{"formula": "CaZn5 intermetallic", "sg": "P6/mmm, no. 191", "xc": "DFT (PBEsol)", "mean atomic volume [Å³/atom]": 16.8}
{"formula": "TiO2(B)", "sg": "C2/m", "case": "+3.6% uniaxial strain along [001], other dimensions held", "xc": "AM05", "mh* (harmonic average over directions) [m_0]": 3.544, "total energy per atom referenced to zero strain [meV/atom]": 12.56, "σ (uniaxial, tension positive) [GPa]": 8.677, "expt.": "unstrained TiO2 (anatase, I41/amd): hole mass = 0.8 m_e (298 K)"}
{"formula": "Zr3WGe3Si5", "sg": "P2, no. 3", "case": "[010]–[100] shear strain: +6.75%", "xc": "DFT (PBE)", "density of states N(E) averaged over approximately EF ± 0.4 eV [states/eV per atom]": 0.292, "total energy per atom referenced to zero strain [meV/atom]": 22.35, "τ [GPa]": 6.550}
{"formula": "TaGeSi", "sg": "P2, no. 3", "case": "at 8 GPa", "xc": "DFT (r2SCAN)", "a-axis lattice constant [Å]": 4.802, "lattice constant b [Å]": 8.498, "length of lattice vector c [Å]": 4.945, "calculated density [g/cm³]": 10.60, "avg. NN distance rNN [Å]": 2.547}
{"formula": "zirconium(IV) sulfide (ZrS2)", "case": "freestanding sheet", "xc": "DFT (PBE)", "electron affinity [eV]": 5.27}
{"formula": "TiC", "sg": "Fm-3m", "case": "on the lattice of HfC", "xc": "DFT (PBE)", "remark": "without LO-TO splitting", "highest-frequency Γ mode without LO–TO splitting [cm^-1]": 294}
{"formula": "Co3NiSi4", "sg": "R3", "case": "on the lattice of Co3PdSi4", "xc": "DFT (r2SCAN)", "density of states N(E) averaged over approximately EF ± 0.2 eV [states/eV per atom]": 0.406}
{"formula": "LiAg5Pb2 intermetallic", "sg": "Pm, no. 6", "xc": "PET-MAD-S 1.6 (machine-learned potential)", "formation energy from the elements [eV/atom]": -0.02}